Simulation summary

compound & space group & functional & remark & result \\
\hline
ScMg3 & P4/nmm & r²SCAN & the magnetic order is undecided & ferromagnetic stabilization energy relative to the lowest competing magnetic order 1 meV per magnetic atom \\
tungsten molybdenum carbide (W$_2$MoC$_3$) & R32, No. 155 & r²SCAN & - & volume 10 Å3/atom \\